hybrid DFT (HSE06) run on SrBiO2Br (P21/m) finished: unit-cell parameter a = 7.135 Å, b = 4.260 Å, length of lattice vector c = 7.919 Å, density ρ = 5.826 g/cm³, avg. NN distance rNN = 2.380 Å, lattice parameter β (conventional cell) = 104.6 degrees